Simulation summary

D022 NbPd3 (I4/mmm, No. 139), lead-for-niobium substitution (Pb_Nb), sublattice concentration 1/9 by HSE06 → energy of substitution 0.7 eV
CdHg3STe3 (Amm2, No. 38), zinc-for-cadmium substitution (Zn_Cd), sublattice concentration 1/4 by HSE06 → computed energy gap between occupied and unoccupied states 0.131 eV
Ge3Si2Sn (P63mc, No. 186), neutral silicon-on-germanium antisite defect (Si_Ge) (next to 3 Si and 1 Sn), 36 atoms per supercell by r2SCAN → average nearest-neighbor outward relaxation at the defect site -0.038 Å, greatest distance moved by any host atom 0.041 Å
Pb2SnSSe2 (Imm2), (100) surface, 4.2 Å film by PBEsol → ionization potential (IP) 4.7 eV
InNbRu2 (Fm-3m, No. 225) by PET-MAD-S 1.6 (machine-learned potential) → atomic volume 16 Å³ per atom
F8Ni2Pt (C2/m, No. 12) by PBEsol (remark: not the ground state) → atomic volume 12 Å³ per atom
TeAsCl (P63mc) by r²SCAN+rVV10 → computed minimum direct band gap 1.277 eV
OZr3 (P6322, No. 182), hydrogen-for-oxygen substitution (H_O), sublattice concentration 1/6 by SevenNet-l3i5 (machine-learned potential) → energy of substitution 4.7 eV
Y3PBi2 (P-3m1), neutral P vacancy, 24-atom cell, from the pure elements by r2SCAN → E_f 4.3 eV
YAgSe2 (P212121), (001) surface, 6.8 Å film by r²SCAN+rVV10+SOC → ionization potential (IP) 6.5 eV
AlMoRu (I4mm, No. 107) by HSE06 → average DOS within approximately ±0.4 eV of the Fermi level 0.388 states/eV per atom
A15 V3Sb (Pm-3n), Pb substituting for Sb, 1 in 8 by HSE06 → energy of substitution 1.9 eV